{"formula": "Cs2ZnPH", "sg": "P21/m", "xc": "r2SCAN+rVV10", "distance to the next valence band [eV]": 0.00}
{"formula": "KDyS2", "sg": "R-3m", "xc": "r2SCAN+rVV10", "distance to the next valence band [eV]": 0.00}
{"formula": "CaY2O4", "sg": "Fd-3m", "xc": "r2SCAN meta-GGA", "distance to the next valence band [eV]": 0.00}
{"formula": "CaCeAg2Br8", "sg": "P2/m", "xc": "r2SCAN+rVV10", "distance to the next valence band [eV]": 0.19}
{"formula": "RbCdCl3", "sg": "Pnma", "xc": "r2SCAN+rVV10", "distance to the next valence band [eV]": 0.00}
{"formula": "Bi2Te2S", "sg": "P21/m", "xc": "r2SCAN+rVV10", "distance to the next valence band [eV]": 0.04}
{"formula": "LaSiAs3", "sg": "Pna21", "xc": "r2SCAN meta-GGA", "distance to the next valence band [eV]": 0.00}
{"formula": "ZnInAlTe4", "sg": "I-4", "xc": "r2SCAN+rVV10", "distance to the next valence band [eV]": 0.00}
{"formula": "LiPb2InO6", "sg": "R3", "xc": "r2SCAN meta-GGA", "distance to the next valence band [eV]": 0.00}
{"formula": "RbTmTe4", "sg": "P4/nbm", "xc": "r2SCAN+rVV10", "distance to the next valence band [eV]": 0.77}
{"formula": "MgInAlS4", "sg": "Imma", "xc": "r2SCAN meta-GGA", "distance to the next valence band [eV]": 0.00}
{"formula": "Rb3AlP2", "sg": "Ibam", "xc": "r2SCAN+rVV10", "distance to the next valence band [eV]": 0.35}
{"formula": "CsCdHSe2", "sg": "Cmme", "xc": "r2SCAN+rVV10", "distance to the next valence band [eV]": 0.04}
{"formula": "C20H10O4", "sg": "P-1", "xc": "r2SCAN+rVV10", "distance to the next valence band [eV]": 0.03}
{"formula": "KBaNbS4", "sg": "Pnma", "xc": "r2SCAN+rVV10", "distance to the next valence band [eV]": 0.00}
{"formula": "Tl2SrPbO6", "sg": "R3", "xc": "r2SCAN meta-GGA", "distance to the next valence band [eV]": 0.00}